DFT results

Compound & Symmetry & Theory & Remark & Magnetization M [Bohr magnetons per atom] \\
\hline
monoclinic Au1 F6 Y1 & P21/c & r2SCAN meta-GGA & - & 0.00 \\
Be$_{2}$InSi$_{2}$N$_{5}$ & C2, No. 5 & r2SCAN meta-GGA & - & 0.00 \\
La5Ni2 & C2/c & r2SCAN meta-GGA & - & 0.00 \\
MnIn$_{2}$GaO$_{6}$ & P$\bar{6}$m2, No. 187 & r²SCAN+U & the magnetic order is undecided & 0.00 \\